First-principles data

With r²SCANh, we obtain for Ca3PBrCl2 in P4/mmm, No. 123 a calculated E_gap of 2.6 eV.